Simulation summary

Compound & Case & Theory & Remark & Result \\
\hline
bare CoSi$_2$(111) slab with a Si-Co-Si top trilayer & tetrakis(dimethylamido)hafnium adsorbed on a full inhibitor layer of aniline (bound by aniline → C6H6N* + H*; 3.6 per nm²), less one molecule per cell,, cell footprint 1.10 nm² & transition-state theory on r²SCAN+rVV10 & not checked against measurements; with estimated vibrations & Arrhenius E$_{des}$ for intact molecular desorption at 250 °C 0.85 eV; base-10 logarithm of the Arrhenius A factor for non-dissociative desorption in s⁻¹ at 250 °C 19.1; log10 k$_{des}$ (k$_{des}$ in s⁻¹) for desorption of the intact molecule at 150 °C 9.0; log10 k$_{des}$ (k$_{des}$ in s⁻¹) for desorption of the intact molecule at 250 °C 10.9; log10 k$_{des}$ (k$_{des}$ in s⁻¹) for desorption of the intact molecule at 350 °C 12.2 \\
bare W(110) & HfI4 adsorbed on a full inhibitor layer of aniline (bound by aniline → C6H6N* + ½ H2; 2.7 per nm²), 1.48 nm² cell & transition-state theory on r²SCAN+rVV10 & not checked against measurements; with estimated vibrations & Arrhenius E$_{des}$ for intact molecular desorption at 250 °C 0.98 eV; base-10 logarithm of the Arrhenius A factor for non-dissociative desorption in s⁻¹ at 250 °C 18.8; log10 k$_{des}$ (k$_{des}$ in s⁻¹) for desorption of the intact molecule at 150 °C 7.1; log10 k$_{des}$ (k$_{des}$ in s⁻¹) for desorption of the intact molecule at 250 °C 9.4; log10 k$_{des}$ (k$_{des}$ in s⁻¹) for desorption of the intact molecule at 350 °C 10.9 \\
amorphous HfO$_2$ with 6.7×10¹⁴ OH/cm² & tetrakis(dimethylamido)molybdenum adsorbed, cell footprint 1.19 nm² & transition-state theory on r²SCAN+rVV10 & not checked against measurements; a structure isn't fully relaxed; one patch of a glass that a learned potential made & Arrhenius E$_{des}$ for intact molecular desorption at 250 °C 1.38 eV; base-10 logarithm of the Arrhenius A factor for non-dissociative desorption in s⁻¹ at 250 °C 23.4; log10 k$_{des}$ (k$_{des}$ in s⁻¹) for desorption of the intact molecule at 150 °C 6.9; log10 k$_{des}$ (k$_{des}$ in s⁻¹) for desorption of the intact molecule at 250 °C 10.1; log10 k$_{des}$ (k$_{des}$ in s⁻¹) for desorption of the intact molecule at 350 °C 12.2 \\
bare (100) face of TiN & H2O adsorbed on a full inhibitor layer of butylphosphonic acid (bound by BuPO3H2 → PC4H10O3* + ½ H2; 5.6 per nm²), cell footprint 1.78 nm² & transition-state theory on r²SCAN+rVV10 & this method missed its lab check on layers' densities and losses; its electronic state is in doubt & Arrhenius E$_{des}$ for intact molecular desorption at 250 °C 0.04 eV; base-10 logarithm of the Arrhenius A factor for non-dissociative desorption in s⁻¹ at 250 °C 13.2; log10 k$_{des}$ (k$_{des}$ in s⁻¹) for desorption of the intact molecule at 150 °C 12.7; log10 k$_{des}$ (k$_{des}$ in s⁻¹) for desorption of the intact molecule at 250 °C 12.8; log10 k$_{des}$ (k$_{des}$ in s⁻¹) for desorption of the intact molecule at 350 °C 12.9; log10 k$_{des}$ (k$_{des}$ in s⁻¹) for desorption of the intact molecule at 450 °C 12.9 \\
bare Ru(10-10) & tetrakis(dimethylamido)hafnium adsorbed on a full inhibitor layer of aniline (bound by aniline → C6H6N* + ½ H2; 3.3 per nm²), 0.92 nm² cell & transition-state theory on r²SCAN+rVV10 & not checked against measurements; crowded by its periodic images; r2SCAN+rVV10's magnetism here may be an artefact; with estimated vibrations & Arrhenius E$_{des}$ for intact molecular desorption at 250 °C 0.90 eV; base-10 logarithm of the Arrhenius A factor for non-dissociative desorption in s⁻¹ at 250 °C 19.1; log10 k$_{des}$ (k$_{des}$ in s⁻¹) for desorption of the intact molecule at 150 °C 8.4; log10 k$_{des}$ (k$_{des}$ in s⁻¹) for desorption of the intact molecule at 250 °C 10.4; log10 k$_{des}$ (k$_{des}$ in s⁻¹) for desorption of the intact molecule at 350 °C 11.8 \\
bare Mo(110) & Mo(CO)6 adsorbed on a full inhibitor layer of acetic acid (bound by AcOH → C2H3O* + O* + ½ H2; 3.9 per nm²), less one molecule per cell,, 1.54 nm² cell & transition-state theory on optB88-vdW//r²SCAN+rVV10 & not checked against measurements; with estimated vibrations & Arrhenius E$_{des}$ for intact molecular desorption at 250 °C 0.77 eV; log10 k$_{des}$ (k$_{des}$ in s⁻¹) for desorption of the intact molecule at 150 °C 7.2; log10 k$_{des}$ (k$_{des}$ in s⁻¹) for desorption of the intact molecule at 250 °C 9.0; log10 k$_{des}$ (k$_{des}$ in s⁻¹) for desorption of the intact molecule at 350 °C 10.2 \\
hydroxylated monoclinic ZrO$_2$($\bar{1}$11) facet bearing 4.5 bridging OH groups per square nanometer & bis(acetylacetonato)dioxomolybdenum adsorbed, cell footprint 1.33 nm² & transition-state theory on HSE06-D3(BJ)//r²SCAN+rVV10 & not checked against measurements; includes a rearrangement of the surface & Arrhenius E$_{des}$ for intact molecular desorption at 250 °C 2.06 eV; log10 k$_{des}$ (k$_{des}$ in s⁻¹) for desorption of the intact molecule at 150 °C -3.5; log10 k$_{des}$ (k$_{des}$ in s⁻¹) for desorption of the intact molecule at 250 °C 1.2; log10 k$_{des}$ (k$_{des}$ in s⁻¹) for desorption of the intact molecule at 350 °C 4.4; log10 k$_{des}$ (k$_{des}$ in s⁻¹) for desorption of the intact molecule at 450 °C 6.7 \\
disordered RuO$_2$ on Ru(0001) with an OH density of 3.8 nm⁻² (ruthenium native-oxide model) & tricarbonyl(trimethylenemethane)ruthenium adsorbed on a full inhibitor layer of butylphosphonic acid (bound by BuPO3H2 + OH* → PC4H10O3* + H2O; 3.8 per nm²), cell footprint 1.57 nm² & transition-state theory on r²SCAN+rVV10 & not checked against measurements; one patch of a glass that a learned potential made; with estimated vibrations & Arrhenius E$_{des}$ for intact molecular desorption at 250 °C 0.61 eV; base-10 logarithm of the Arrhenius A factor for non-dissociative desorption in s⁻¹ at 250 °C 17.6; log10 k$_{des}$ (k$_{des}$ in s⁻¹) for desorption of the intact molecule at 150 °C 10.2; log10 k$_{des}$ (k$_{des}$ in s⁻¹) for desorption of the intact molecule at 250 °C 11.7; log10 k$_{des}$ (k$_{des}$ in s⁻¹) for desorption of the intact molecule at 350 °C 12.6 \\
clean (111) surface of copper & RuO4 adsorbed on a full inhibitor layer of 1-octanethiol (bound by OctSH → C8H17S* + ½ H2; 6.1 per nm²), less one molecule per cell,, cell footprint 1.48 nm² & transition-state theory on rev-vdW-DF2//r²SCAN+rVV10 & not checked against measurements; with estimated vibrations & Arrhenius E$_{des}$ for intact molecular desorption at 250 °C 2.40 eV; log10 k$_{des}$ (k$_{des}$ in s⁻¹) for desorption of the intact molecule at 150 °C -11.6; log10 k$_{des}$ (k$_{des}$ in s⁻¹) for desorption of the intact molecule at 250 °C -6.1; log10 k$_{des}$ (k$_{des}$ in s⁻¹) for desorption of the intact molecule at 350 °C -2.4 \\
amorphous MoO$_3$ slab with a surface OH density of 4.1 per nm², modeling the native oxide on molybdenum & H2O adsorbed on a full inhibitor layer of acetic acid (bound by AcOH + OH* → C2H3O2* + H2O; 4.1 per nm²), cell footprint 1.46 nm² & transition-state theory on ωB97M-V//r²SCAN+rVV10 & r2SCAN+rVV10 missed its lab check on layers' densities and losses; one patch of a glass that a learned potential made & Arrhenius E$_{des}$ for intact molecular desorption at 250 °C 0.31 eV; log10 k$_{des}$ (k$_{des}$ in s⁻¹) for desorption of the intact molecule at 150 °C 11.3; log10 k$_{des}$ (k$_{des}$ in s⁻¹) for desorption of the intact molecule at 250 °C 12.0; log10 k$_{des}$ (k$_{des}$ in s⁻¹) for desorption of the intact molecule at 350 °C 12.5; log10 k$_{des}$ (k$_{des}$ in s⁻¹) for desorption of the intact molecule at 450 °C 12.8 \\
F-terminated amorphous Al$_2$O$_3$ (7.2 F nm⁻²) & MoCl5 adsorbed, cell footprint 1.11 nm² & transition-state theory on optB88-vdW//r²SCAN+rVV10 & not checked against measurements; includes a rearrangement of the surface; one patch of a glass that a learned potential made; the adsorbed molecule has a nearly broken bond; the slab has a lower form & Arrhenius E$_{des}$ for intact molecular desorption at 250 °C 1.51 eV; log10 k$_{des}$ (k$_{des}$ in s⁻¹) for desorption of the intact molecule at 150 °C -0.2; log10 k$_{des}$ (k$_{des}$ in s⁻¹) for desorption of the intact molecule at 250 °C 3.2; log10 k$_{des}$ (k$_{des}$ in s⁻¹) for desorption of the intact molecule at 350 °C 5.5; log10 k$_{des}$ (k$_{des}$ in s⁻¹) for desorption of the intact molecule at 450 °C 7.2 \\
amorphous SiO$_2$ with 4.1×10¹⁴ OH/cm² & MoO2Cl2 adsorbed on a full inhibitor layer of phenylphosphonic acid (bound by PhPO3H2 + OH* → PC6H6O3* + H2O; 3.4 per nm²), cell footprint 1.45 nm² & transition-state theory on r²SCAN+rVV10 & not checked against measurements; one patch of a glass that a learned potential made; the slab has a lower form; with estimated vibrations & Arrhenius E$_{des}$ for intact molecular desorption at 400 °C 1.02 eV; base-10 logarithm of the Arrhenius A factor for non-dissociative desorption in s⁻¹ at 400 °C 17.9; log10 k$_{des}$ (k$_{des}$ in s⁻¹) for desorption of the intact molecule at 250 °C 8.0; log10 k$_{des}$ (k$_{des}$ in s⁻¹) for desorption of the intact molecule at 400 °C 10.3; log10 k$_{des}$ (k$_{des}$ in s⁻¹) for desorption of the intact molecule at 550 °C 11.6 \\